Computed values

crystal, symmetry, system, measured, theory, result
orthorhombic AlInO2Cl2, Pmm2, -, -, vdW-DF3-opt1, lowest q = 0 optical phonon frequency ν_opt (minus sign if imaginary) 69.54 1/cm
ScTe, P63/mmc, -0.8% biaxial strain in the (0001) plane, -, PET-OMat-S (machine-learned potential), lowest q = 0 optical phonon frequency ν_opt (minus sign if imaginary) 71.52 1/cm
RhGaS, Pmn21, +2% uniaxial strain along [010], -, HSE06 hybrid DFT, lowest q = 0 optical phonon frequency ν_opt (minus sign if imaginary) 84.81 1/cm
brookite titania, -, -, "refractive index 2.63 (brookite); TiO2 (rutile, P42/mnm): electronic permittivity 7.37 (weighted mean over directions)", GGA-PBEsol, lowest q = 0 optical phonon frequency ν_opt (minus sign if imaginary) 121.7 1/cm; average ε_∞ 7.069; long-wavelength index of refraction (isotropic average) 2.659